BrClLi6O2 in P4/mmm, tetragonal (uniaxial strain ∥ [001]: +2.4%) was studied in PBE, where its strain energy equals 1.275 meV atom⁻¹ and its σ_uniaxial (tensile > 0) equals 1.527 GPa.

Within rev-vdW-DF2, tetragonal bismuth oxide bromide (uniaxial strain ∥ [100]: +1.5%) is found to have a strain energy of 1.201 meV atom⁻¹ and a σ_uniaxial (tensile > 0) of 1.215 GPa.